Simulation summary

(cyclopentadienyl)tris(dimethylamido)hafnium adsorbed on a full inhibitor layer of butyl(dimethylamino)dimethylsilane (bound by SiMe2(nBu)(NMe2) → SiC8H20N* + ½ H2; 2.0 per nm²), less one molecule per cell, on clean tungsten (110) surface (1.48 nm² slab cell, gas phase at 10 Pa) was studied in transition-state theory on r²SCAN+rVV10 (remark: not checked against measurements; it binds more strongly between the inhibitors; rates may be too high at low temperature; with estimated vibrations), where its log10 of the equilibrium fractional coverage by the intact molecule at 250 °C, ignoring reactions equals -6.7.